Calculated properties

Calculations on an inhibitor layer of benzenethiol (bound by PhSH + NH2* → C6H5S* + NH3) on a-Si3N4 with an areal density of 4.3 per nm² for NH2 and 4.3 per nm² for NH (A = 1.16 nm² per cell) with rev-vdW-DF2//r²SCAN+rVV10 (remark: r2SCAN+rVV10 missed its lab check on layers' densities and losses; one patch of a glass that a learned potential made; the slab has a lower form; this layer may not form) yield a θ_sat, until sites run out or further molecules gain over 0.6 eV less than the first of 3.4 molecules per nm². Calculations on an inhibitor layer of trimethoxy(propyl)silane (bound by Si(nPr)(OMe)3 + H* → SiC5H13O2* + CH4O) on amorphous Ta2O5 with 4.7 OH per nm² (1.27 nm² cell) with ωB97M-V//r²SCAN+rVV10 (remark: r2SCAN+rVV10 missed its lab check on layers' densities and losses; one patch of a glass that a learned potential made; the slab has a lower form) yield a θ_sat, until sites run out or further molecules gain over 0.5 eV less than the first of 1.6 molecules per nm². Calculations on an inhibitor layer of hexanethiol (bound by HexSH → C6H13S* + ½ H2) on bare Ru(0001) (1.57 nm² cell) with rev-vdW-DF2//r²SCAN+rVV10 (remark: r2SCAN+rVV10 missed its lab check on layers' densities and losses) yield a θ_sat, until sites run out or further molecules gain over 2.0 eV less than the first of 5.7 molecules per nm². Calculations on an inhibitor layer of 1,2-ethanedithiol (bound by ethanedithiol + OH* → C2H5S2* + H2O) on a-Al2O3 with a surface OH coverage of 7.2 per nm² (A = 1.11 nm² per cell) with HSE06-D3(BJ)//r²SCAN+rVV10 (remark: r2SCAN+rVV10 missed its lab check on layers' densities and losses; one patch of a glass that a learned potential made; the full layer is unfavourable at 200 °C and 100 Pa; the slab has a lower form) yield a θ_sat, until sites run out or further molecules gain over 0.5 eV less than the first of 2.7 molecules per nm². With r²SCAN+rVV10, we obtain for an inhibitor layer of bis(dimethylamino)dimethylsilane (bound by SiMe2(NMe2)2 + H* → SiC4H12N* + C2H7N) on a-HfO2 with a surface OH coverage of 6.7 per nm² (A = 1.19 nm² per cell) (remark: this method missed its lab check on layers' densities and losses; one patch of a glass that a learned potential made; sensitive to the site; the full layer is bonded otherwise than a lone molecule) a θ_sat, until sites run out or further molecules gain over 0.6 eV less than the first of 1.7 molecules per nm². With optB88-vdW//r²SCAN+rVV10, we obtain for an inhibitor layer of tris(dimethylamino)(methyl)silane (bound by SiMe(NMe2)3 + H* → SiC5H15N2* + C2H7N) on amorphous SiO2 with 4.1 OH per nm² (1.45 nm² cell) (remark: r2SCAN+rVV10 missed its lab check on layers' densities and losses; one patch of a glass that a learned potential made; the slab has a lower form) a θ_sat, until sites run out or further molecules gain over 0.7 eV less than the first of 1.4 molecules per nm². Calculations on an inhibitor layer of pyridine (bound by pyridine → C5H4N* + ½ H2) on clean TiN(100) (A = 1.78 nm² per cell) with RPBE//r²SCAN+rVV10 (remark: r2SCAN+rVV10 missed its lab check on layers' densities and losses; its electronic state is in doubt) yield a θ_sat, until sites run out or further molecules gain over 0.5 eV less than the first of 3.9 molecules per nm². With r²SCAN+rVV10, we obtain for an inhibitor layer of thiophene (bound by thiophene → C4H4S*) on bare molybdenum(110) (A = 1.54 nm² per cell) (remark: this method missed its lab check on layers' densities and losses; a denser layer of further products may form) a θ_sat, until sites run out or further molecules gain over 2.0 eV less than the first of 2.6 molecules per nm². With optB88-vdW//r²SCAN+rVV10, we obtain for an inhibitor layer of hexafluoroacetylacetone (enol) (bound by Hhfac → C5HO2F6* + ½ H2) on bare copper(111) (A = 1.48 nm² per cell) (remark: r2SCAN+rVV10 missed its lab check on layers' densities and losses) a θ_sat, until sites run out or further molecules gain over 0.5 eV less than the first of 2.7 molecules per nm². Calculations on an inhibitor layer of butylphosphonic acid (bound by BuPO3H2 → PC4H10O3* + H*) on bare (001) face of TiSi2 in the C54 structure (Strukturbericht notation) (A = 1.57 nm² per cell) with optB88-vdW//r²SCAN+rVV10 (remark: r2SCAN+rVV10 missed its lab check on layers' densities and losses; sensitive to the site; the slab has a lower form) yield a θ_sat, until sites run out or further molecules gain over 1.7 eV less than the first of 3.8 molecules per nm². Calculations on an inhibitor layer of (diethylamino)trimethylsilane (bound by SiMe3(NEt2) → SiC7H18N* + ½ H2) on bare W(110) (1.48 nm² cell) with rev-vdW-DF2//r²SCAN+rVV10 (remark: r2SCAN+rVV10 missed its lab check on layers' densities and losses) yield a θ_sat, until sites run out or further molecules gain over 0.9 eV less than the first of 2.0 molecules per nm². With HSE06-D3(BJ)//r²SCAN+rVV10, we obtain for an inhibitor layer of butanethiol (bound by BuSH + OH* → C4H9S* + H2O) on hydroxylated wurtzite ZnO(0001) (5.6 bridging OH/nm²) (A = 1.44 nm² per cell) (remark: r2SCAN+rVV10 missed its lab check on layers' densities and losses) a θ_sat, until sites run out or further molecules gain over 1.0 eV less than the first of 5.5 molecules per nm².